According to SOGGA11, trigonal KLiGeF6 (space group P312) has an average ε∞ of 1.818, an isotropically averaged refractive index n(λ → ∞) of 1.349 and a ne − no of -0.013.